{"compound": "isolated Pd atom on F–Si(111) with one F bonded to every outermost Si atom", "method": "transition-state theory on HSE06//r²SCAN+rVV10 with r²SCAN+rVV10's prefactor", "remark": "the same calculation in r2SCAN+rVV10 missed its lab check on barriers; the adatom is metastable, as it's lower once it enters or rearranges the surface; it lies within the top layers, so is no ordinary adatom; the saddle lies beneath the surface; an idealized termination", "per-path rate constant for hopping in the lowest-barrier direction at 25 °C [s⁻¹]": 3.9e+07, "per-path rate constant for hopping in the lowest-barrier direction at 100 °C [s⁻¹]": 3.7e+08, "per-path rate constant for hopping in the lowest-barrier direction at 250 °C [s⁻¹]": 4.8e+09, "per-path rate constant for hopping in the lowest-barrier direction at 400 °C [s⁻¹]": 2e+10}
{"compound": "individual Al ad-atom on Al(111) whose topmost layer has one in four atoms replaced by Zr", "method": "transition-state theory on r²SCAN+rVV10", "remark": "not checked against measurements; the added element's arrangement is assumed", "per-path rate constant for hopping in the lowest-barrier direction at 25 °C [s⁻¹]": 1.1e+09, "per-path rate constant for hopping in the lowest-barrier direction at 100 °C [s⁻¹]": 5.8e+09, "per-path rate constant for hopping in the lowest-barrier direction at 250 °C [s⁻¹]": 4e+10, "per-path rate constant for hopping in the lowest-barrier direction at 400 °C [s⁻¹]": 1.2e+11}